First-principles data

## silicon, defect pair of a substitutional Ga impurity and a Co interstitial defect (Ga_Si–Co_i), charge 0, spin 1, about C3v symmetry, nucleus: Si with 4 Si at 2.36 to 2.39 Å and 1 Co at 2.75 Å, 2.75 Å from the atom with the most spin, mean of 3 alike
PBEsol on HSE06 geometries results
net spin on the atom (in its Voronoi cell): 0.005 electrons

## an O vacancy near the interface of amorphous ZrO2 on amorphous Al2O3, 0.0 Å into the amorphous Al2O3 from interface 1, at a site bonded to 2 Al + 1 Zr
HSE results
remark: one site in one model; the glass itself may hold the carrier; not converged with the cell's size; an unsure charge correction; a lower structure may be missing; this method missed its lab check; includes rebonding
vertical level above valence band of amorphous ZrO2 (charge +1 to +2): 3.27 eV
relaxation energy after the vertical transition (charge +1 to +2): 1.35 eV
mass-weighted displacement ΔQ between the charge states (+2/+1): 9.3 amu^½ Å

## TaH3Cp2 adsorbed on N-terminated ε-TaN(10-11)
RPBE//rev-vdW-DF2 results
remark: the same calculation in rev-vdW-DF2 missed its lab check on binding energies; an adsorbate's ring lies on the surface, and has nearly left its metal
harmonic free energy of adsorption at 10 Pa (200 °C): -0.03 eV
harmonic free energy of adsorption at 10 Pa (300 °C): 0.27 eV
harmonic free energy of adsorption at 10 Pa (400 °C): 0.56 eV

## a-InGaO (In:Ga = 2:1), O atom (bonded to 3 In and 1 Ga; to 3 In without the defect; 3.44 Å from the defect) at an O vacancy (charge 0; the missing O was bonded to 2 In and 2 Ga; nearest metals In at 1.7 Å, Ga at 1.7 Å, In at 2.1 Å, Ga at 2.9 Å and Ga at 3.6 Å)
r²SCAN results
remark: not checked against measurements; a learned potential made the glass; includes a lasting rearrangement of the glass; with the core hole its sign may differ
initial-state O 1s binding-energy shift (relative to its element's mean in the defect-free film): -0.56 eV
initial-state O 1s binding-energy shift (relative to the same atom without the defect): -0.33 eV

## bare Pt(111), surface Pt atom (bonded to H and 9 Pt; 0.1 Å above the adsorbate-free surface's top heavy atom) beside reacted SiH2I2 (split into SiH (on Pt), H (on Pt) and 2 × I (on Pt)), coverage 0.94 per nm²
r²SCAN on r²SCAN+rVV10 geometries results
remark: other products may be lower
Bader charge of Pt (ground state): -0.05 e
Bader charge of Pt (with the core hole, counting its charge): 0.01 e

## wurtzite AlN in P63mc, Ir on Al's site, charge -2, spin 1, about C3v symmetry, nucleus: N with 3 Al at 1.82 to 1.83 Å and 1 Ir at 2.25 Å, 2.25 Å from the atom with the most spin, mean of 3 alike
r²SCAN on HSE06 geometries results
remark: in a test radical the isotropic part was over 25% off the all-electron value
isotropic ¹⁴N hyperfine coupling a: 9.78 MHz
axial ¹⁴N hyperfine coupling b (A∥ = a + 2b): 2.08 MHz

## 3C-SiC in F-43m, Be on Si's site, net spin 1 μB at charge -1 and 0 μB at charge -2
HSE results
remark: such values missed their lab check
emission width at 0 K (hole capture at charge -2): 0.39 eV

## SiO2 on Si(001), Si atom (bonded to 3 O at 1.64 to 1.69 Å and 1 S at 2.00 Å; bonded to the added S; 3.1 Å into the amorphous SiO2 from the interface) at a Si dangling bond (backed by three O) with added S (charge -1; 2.9 Å into the amorphous SiO2 from the interface) in a stack
PBEsol ΔSCF on HSE06 geometries results
remark: atoms' shifts narrowly missed their lab check; one small model of the interface; the frozen core made Si's shifts 12% too large in test molecules
core-level Si 2p binding-energy shift (relative to the same atom without the defect): -1.46 eV
initial-state part of the Si 2p shift (relative to the same atom without the defect): -1.07 eV
final-state (screening) part of the Si 2p shift (relative to the same atom without the defect): -0.39 eV

## silver interstitial in hydrogenated SiCN glass, 21 at.% hydrogen, q = -1, EF = Eg/2 above the VBM, average of the lowest-energy sites of all cells
DD-PBE0 on r²SCAN geometries results
remark: not checked against measurements; the glass is a bond-switching model; the guest binds to a flaw of the glass in some cells; the glass settled further in some cells
solution energy (against a free Ag atom): -0.83 eV

## bare Cu2O(111), C atom (in C5H8N2; bonded to 2 N, and to O of the surface) of reacted 1,3-dimethylimidazol-2-ylidene (turned into C5H8N2O (with O from the slab, with no bond to the surface)), coverage 0.81 per nm²
HSE06 ΔSCF on r²SCAN+rVV10 geometries results
remark: its lab check passed, but had no case like this; another termination may be more stable; the surface is metastable, as it has a lower form; includes a rearrangement of the slab; other products may be lower; less sure, as electrons probably drifted into a level that the hole pulls down
core-level C 1s binding energy (from the vacuum level of the adsorbate-free surface, calibrated to one measured line): 293.95 eV

## Pd6 supported on trimethylsilylated α-cristobalite SiO2(101) with OSiMe3 and OH surface densities of 2.4 and 2.4 nm⁻², respectively, most stable structure located, not reacted with the substrate
r²SCAN+rVV10 results
remark: this method missed its lab check; may include a change of the surface itself; an atom lies within the surface; this method wrongly makes the bulk metal magnetic
energy per atom relative to the bulk metal: 1.83 eV

## cubic rhodium in Fm-3m, pair of substitutional copper (replacing rhodium) and interstitial nitrogen atoms, supercell of 108 sites, pair distance 4.26 Å, 1 shared host neighbour, N with 6 neighbouring Rh
r²SCAN results
change in the relaxation volume on pairing: -0.2 Å³
largest displacement of a host atom: 0.13 Å
Bader charge of Cu: 0.23 e
shortest Cu-Rh distance: 2.62 Å
displacement of Cu off the lattice site: 0.03 Å
Bader charge of N: -0.88 e

## a single Ti adatom at an A step (with a square microfacet) of Al(111)
transition-state theory on PBEsol with r²SCAN+rVV10's prefactor results
remark: the same calculation in r2SCAN+rVV10 missed its lab check on barriers; the adatom is metastable, as it's lower once it enters or rearranges the surface; the prefactor is assumed, and may be tenfold off; only a scale, as the barrier is under 3 kT
rate per path of descending the step by exchange (25 °C): 2.9e+12 s⁻¹
rate per path of descending the step by exchange (100 °C): 2.9e+12 s⁻¹
rate per path of descending the step by exchange (250 °C): 3e+12 s⁻¹
rate per path of descending the step by exchange (400 °C): 3e+12 s⁻¹

## splitting of adsorbed SiH3Cl into adsorbed SiH3 and one chlorine adatom on Si-terminated NbSi2(10-12) with silicon predeposited at an areal density of 13.7 atoms/nm², surface cell area 1.53 nm²
RPBE//rev-vdW-DF2 results
remark: the layer has a lower arrangement that the search missed; the reactant is unbound in this method, so this means little
activation barrier from the adsorbed reactant: 0.66 eV

## monoclinic HfO2 in P21/c, La on Hf's site next to interstitial Cu, charge +1, spin 1/2, about C1 symmetry, nucleus: La with 7 O at 2.23 to 2.46 Å, part of the defect, 3.07 Å from the atom with the most spin
DD-PBE0 on HSE06 geometries results
net spin on the atom (in its Voronoi cell): -0.002 electrons

## clean GaAs(110), Al atom (bonded to 3 C, and to As of the surface) of intact adsorbed AlEt3, surface coverage 0.74 nm⁻²
r²SCAN+rVV10 results
remark: partly dissociated, with a bond stretched by over 18%
shortest bond length Al-C: 1.97 Å
longest bond length Al-C: 2.32 Å
bond length Al-As (to the surface): 2.52 Å
height above the adsorbate-free surface's top heavy atom: 2.0 Å